According to ωB97X-D3(BJ), gaseous SiF3I⁻ (doublet, anion of: trifluoroiodosilane) has a highest F Hirshfeld spin population of 0.09 and a Hirshfeld spin on I of 0.33.

At the PBEsol on rescaled r2SCAN geometries level, a suspended (0001)-oriented film, 0.44 nm in thickness, of TaSi2 (tantalum disilicide) [P6222, hexagonal] (2 atomic layers) shows a DOS at E_F of 0.575 states/(eV atom).

At the HSE06 on r2SCAN+rVV10 geometries level, the polar o-phase of ZrO2 (Pca2₁) ((111) film at +1% biaxial strain, lowest unconstrained path found for polarization reversal in 32 formula units) (remark: the saddle is unconfirmed) shows a calculated band-gap energy (at the transition state) of 5.63 eV.

According to r2SCAN, an In atom (neighbours O at 2.10, 2.18, 2.18, 2.20, 2.29 and 2.39 Å; nearest metal In at 3.20 Å; 5.14 Å from the defect) at an O vacancy (charge +1; the missing O was bonded to 3 In and 1 Zn; nearest metals In at 1.9 Å, Zn at 2.2 Å, In at 2.3 Å, In at 2.4 Å and Ga at 3.3 Å) in amorphous 2:1:1 indium-gallium-zinc oxide (remark: a learned potential made the glass; this form is never the stable one in HSE06) has a l = 0 component of the spin population in the atom's PAW augmentation sphere of 0.002 electrons, an α minus β p-electron population in the atom's PAW sphere of 0.000 electrons and a n_d↑ − n_d↓ in the atom's PAW sphere of 0.000 electrons.

At the HSE06+rVV10 on r2SCAN+rVV10 geometries level, one potassium atom on an unsupported 1T-phase ZrS2 monolayer with one sulfur vacancy on the upper side (remark: not checked against measurements) shows an energy barrier for penetration through the sheet from above, measured from the landing site of 3.62 eV, a penetration barrier from below, relative to the landing site of 3.82 eV and a cross-layer diffusion barrier from the global-minimum site of 3.86 eV.

According to r2SCAN+rVV10//rev-vdW-DF2, scission of surface-bound CH3C(C)CHCC into surface-bound CH3C(C)CHC and a carbon adatom on Ru(0001) (remark: not checked against measurements) has a ΔE of reaction with adsorbates at infinite separation of -0.69 eV.

According to ωB97X-D3(BJ), gaseous n-C4F9⁻ (singlet, anion of: nonafluorobutyl radical) has a least positive fluorine partial atomic charge (Hirshfeld) of -0.20 e, a highest net charge on an individual fluorine atom from Hirshfeld population analysis of -0.07 e, a least positive carbon partial atomic charge (Hirshfeld) of -0.25 e and a highest net charge on an individual carbon atom from Hirshfeld population analysis of 0.18 e.

According to rev-vdW-DF2, SiHCl(ads) on TiSi(210) (Si-term., b < c < a) has a Bader charge on the adsorbate (net) of -0.46 e, a work function shift on adsorption at 1 adsorbate per 0.97 nm² of 0.04 eV and a highest harmonic wavenumber of the adsorbate of 2071 cm^-1.

At the optB88-vdW//rev-vdW-DF2 level, the reaction TiBr* + H* → Ti* + HBr* on Si-terminated C54-TiSi2(111) (remark: this method puts whole depositions too far uphill) shows a ΔE of reaction with adsorbates at infinite separation of 2.26 eV.

According to optB88-vdW//rev-vdW-DF2, CH2CHCHCCH2 on the Ni/Si-terminated NiSi(010) surface (b < a < c setting) (remark: the same calculation in rev-vdW-DF2 missed its lab check on binding energies) has a ΔG_ads (harmonic approximation, 200 °C, 10 Pa) of -1.70 eV, a ΔG_ads (harmonic approximation, 300 °C, 10 Pa) of -1.38 eV and a ΔG_ads (harmonic approximation, 400 °C, 10 Pa) of -1.06 eV.

According to LAK on r2SCAN+rVV10 geometries, Nb-doped 2H-MoSe2 (P63/mmc, 12.5% of Mo sites substituted, 2.0×10²¹ cm⁻³) (bulk layered crystal, periodic array of neutral dopants, at the undoped r2SCAN+rVV10 lattice, no spin-orbit coupling) (remark: not checked against measurements) has an energy of the conduction valley at 0.25 of the way from K to H relative to the band edge (undoped host) of 0.172 eV, a change on doping in the energy of the conduction valley at 0.25 of the way from K to H relative to the band edge of 0.034 eV, a depth of the valence valley at K below the valence band edge (undoped host) of 0.315 eV and a change on doping in the depth of the valence valley at K below the valence band edge of 0.056 eV.

According to LC-ωPBE-D3(BJ)/SMD//B3LYP-D4, wet-chemical scission of the organosilicate low-k model compound Si(OSiH3)3–CH3 at its Si–C bond by two molecules of HF in aqueous medium (3 further explicit waters, etchant at 1 mol/L, its parts already together, associative path) (remark: this method missed its lab check; the change with temperature is unreliable) has a log10 of the Eyring rate constant per bond (s⁻¹) at 80 °C and 1 M preassociated etchant of -15.8.

At the PBE0-D3(BJ) on r2SCAN+rVV10 geometries level, the reaction Si-O + HF → Si-F + H-O of one molecule with one Si-O bond in amorphous SiO2 (low density) (at one 1.62 Å bond picked for a low transition state, with the attacked Si bonded to 4 O, and the leaving O to 2 Si at an angle of 129° to the bond) (remark: barely checked against measurements; the glass is a bond-switching model; probably about 0.2 eV too low, to judge by coupled cluster on molecules; the attacked bond doesn't fully break) shows a transition-state energy relative to the gas-phase molecule and pristine glass of 0.49 eV and a ΔE‡ relative to the molecule's lowest minimum beside the bond of 0.81 eV.

According to rev-vdW-DF2, Si2H6 adsorbed on bare Ir(111) (coverage 0.98 per nm², reacted: split into Si2H2 (on Ir) and 4 × H (on Ir), 4 Si-H bonds opened) has a shortest bond length between an Si atom of the adsorbate and an Ir atom of the surface of 2.28 Å.

At the CCSD(T)//ωB97X-D3(BJ) level, e + HfOF → F + HfO+ + 2e (dissociative ionization, gas phase) (remark: not checked against measurements) shows a thermodynamic threshold energy at 0 K of 13.56 eV.

At the HSE06-D3(BJ)//r2SCAN+rVV10 level, the reaction O-H* + Ru(EtCp)2 → O-Ru(EtCp)* + EtCpH (Ru(EtCp)2 = bis(ethylcyclopentadienyl)ruthenium) on amorphous Al2O3 film surface with an areal OH density of 7.2/nm² (1.11 nm² cell) (remark: r2SCAN+rVV10 missed its lab check on barriers; one patch of a glass that a learned potential made; the slab has a lower form) shows a transition-state energy relative to the separated reactants of 0.95 eV.

According to r2SCAN+rVV10, atomic Cl adsorbed on AlN(0001), with three F for every four top Al atoms (coverage 1.00 per nm²) (remark: the slab has an unscreened polarization field; a bond of the surface opens) has an adsorption-induced deformation energy of the surface of 3.01 eV, an interaction energy between the deformed adsorbate and the deformed surface of -4.77 eV, a change in nonlocal dispersion energy on adsorption of -0.20 eV, a ΔE_ZPE on adsorption of 0.03 eV and a highest harmonic vibrational frequency of the adsorbate of 354 cm^-1.

At the r2SCAN+rVV10 level, 4H-structured LaErO3 (stress-free) (remark: not checked against measurements; the 4H hexagonal cell is probably only metastable; the 4H hexagonal cell is partly reconstructed; the 4H hexagonal cell's phonons weren't tested) shows an E − E_perovskite of 430.3 meV per formula unit.

According to r2SCAN+rVV10//rev-vdW-DF2, F atom adsorbed on the Si-terminated (112) surface of tetragonal WSi2 (remark: the same calculation in rev-vdW-DF2 missed its lab check on binding energies) has a ΔG_ads (harmonic approximation, 200 °C, 10 Pa) of -4.59 eV, a ΔG_ads (harmonic approximation, 300 °C, 10 Pa) of -4.38 eV and a ΔG_ads (harmonic approximation, 400 °C, 10 Pa) of -4.17 eV.

According to HSE06 on r2SCAN geometries, an O atom (bonded to 4 In; 3.93 Å from the defect) at an O vacancy (charge 0; the missing O was bonded to 3 In; nearest metals In at 1.7 Å, In at 1.8 Å, In at 2.2 Å, In at 3.2 Å and Ga at 3.6 Å) in amorphous 3:1:1 indium-gallium-zinc oxide (remark: such values missed their lab check; a learned potential made the glass) has an electric quadrupole coupling constant C_Q of the O-17 nucleus of 2.63 MHz.

At the PBE0-D3(BJ)//ωB97X-D3(BJ) level, the gas-phase reaction Mo(MeCp)(CO)2(NO) + C6H5OH → Mo(OC6H5)(CO)2(NO) + MeCpH (second reactant: a molecular model of a phenolic hydroxyl; surface modeled: an oxidised carbon mask, or a resist; MeCpH: 1-methylcyclopentadiene) (remark: not checked against measurements; the new group bends back onto the metal, which a surface may not allow) shows a molar reaction enthalpy Δ_rH at T = 298 K of 138.9 kJ/mol.

At the r2SCAN level, an additional Ru atom in carbon-doped oxide (SiCOH) with one methyl per Si atom (charge 0, mean over cells) (remark: not checked against measurements; the glass is a bond-switching model; a saddle is unconfirmed; a lower path may be missing; an electronic state is unsure) shows an overall barrier to travel 10 Å from the most stable position of 3.37 eV.

At the scalar-relativistic Hartree-Fock level, a single gas-phase pair of neutral Kr and Cs atoms (lowest electronic state found, head-on collision, by centre-of-mass energy) (remark: not checked against measurements) shows a closest-approach distance at 1 eV of 2.889 Å, a closest-approach distance at 3 eV of 2.509 Å, a closest-approach distance at 10 eV of 2.091 Å, a closest-approach distance at 30 eV of 1.703 Å, a closest-approach distance at 100 eV of 1.293 Å and a closest-approach distance at 300 eV of 0.971 Å.

According to transition-state theory on optB88-vdW//r2SCAN+rVV10 (no better than guessing on published processes), the initial uptake of MoCl5 after the inhibitor acetylacetone (enol) (100 Pa; a layer with a one-molecule gap in each cell wherever it stays) on bare Mo(110) vs. AlN(0001), surface Al atoms ¾ NH2-capped and ¼ NH3-capped (precursor at 10 Pa) (remark: r2SCAN+rVV10 missed its lab check on sticking probabilities; first steps on ideal surfaces, not a film's selectivity; this approach missed its lab check on selectivity; uptake on AlN may be too low; uptake on Mo(110) may be too high) has a log10 of the uptake rate ratio of Mo(110) to AlN at 250 °C of 2.9, a log10 of the uptake rate ratio of Mo(110) to AlN at 400 °C of 3.4 and a log10 of the uptake rate ratio of Mo(110) to AlN at 550 °C of 3.6.

At the HISS level, interstitial H in non-crystalline In2O3 (180-atom sample no. 5) (remark: a learned potential made the glass; the activation energy is too high, to judge by measurements) shows a long-range diffusion barrier relative to the most stable site, q = +1 of 1.57 eV.

At the rev-vdW-DF2 level, decomposition of adsorbed HCOOH to adsorbed HCO and adsorbed OH on Mo(110) with 5.3 preadsorbed Cl atoms per nm² (1.12 nm² cell) (remark: not checked against measurements; the layer rearranges into a higher form than its reference, and a lower one may exist) shows a ΔE of reaction with adsorbates at infinite separation of -1.40 eV.

At the LDA level, wurtzite GaN doped with 33.3% Y on the cation sites ((0001) film at -2% biaxial strain, one quasi-random Ga32Y16N48 cell, uniform polarization reversal through the layered hexagonal structure) shows a spontaneous polarization P_s (half the switched charge along c) of 119.2 μC cm⁻².

At the transition-state theory on r2SCAN+rVV10 level, the reaction Hf(NMe2)4 → HfC8H24N4(H)* (in which the surface's O-H bond parts, with what it took from the surface in brackets; Hf(NMe2)4 = tetrakis(dimethylamido)hafnium) at a full inhibitor layer of bis(dimethylamino)dimethylsilane (bound by SiMe2(NMe2)2 + H* → SiC4H12N* + C2H7N; 1.7 per nm²) on amorphous HfO2 film surface with an areal OH density of 6.7/nm² (1.19 nm² cell, gas at 10 Pa) (remark: not checked against measurements; a product has no bond to the surface, and might desorb; one patch of a glass that a learned potential made; the product can fall back, so it assumes a further step that takes 1 s; with estimated vibrations) shows a log10 of the net rate per site in s⁻¹ at 150 °C, for this reaction in the absence of competing ones of -18.9, a log10 of the net rate per site in s⁻¹ at 250 °C, for this reaction in the absence of competing ones of -19.3 and a log10 of the net rate per site in s⁻¹ at 350 °C, for this reaction in the absence of competing ones of -19.5.

According to RPA@PBEsol//r2SCAN+rVV10, BCl3 adsorbed on bare Ge(100), with buckled dimers (p(2×2)) (coverage 0.78 per nm², intact) (remark: not checked against measurements; partly dissociated, with a bond stretched by over 18%; at best metastable, as a reacted form is lower in r2SCAN+rVV10) has a binding energy to the surface (negative if bound) of -0.79 eV.

According to ωB97X-D3(BJ), gaseous BeBr2⁻ (doublet, anion of: beryllium dibromide) has an ω_harm (mode 1 of 3, numbered by increasing wavenumber) of 118 cm^-1, an ω_harm (mode 2 of 3, numbered by increasing wavenumber) of 433 cm^-1 and an ω_harm (mode 3 of 3, numbered by increasing wavenumber) of 604 cm^-1.

At the scalar-relativistic r2SCAN level, a single gas-phase pair of neutral F and W atoms (lowest electronic state found, positive if the W end is positive) shows a net electric dipole at a pair distance of 0.5 Å of -2.41 D, a net electric dipole at a pair distance of 0.6 Å of -5.36 D, a net electric dipole at a pair distance of 0.7 Å of -4.49 D, a net electric dipole at a pair distance of 0.8 Å of -3.94 D, a net electric dipole at a pair distance of 0.9 Å of -4.35 D and a net electric dipole at a pair distance of 1 Å of -3.53 D.

At the ωB97M-V//r2SCAN+rVV10 level, N2H4 adsorbed on Si(100)-(2×1), with one OH and one H on each dimer, and every OH on the same side of the row (coverage 0.85 per nm², intact) (remark: not checked against measurements) shows a binding energy to the surface (negative if bound) of -0.75 eV.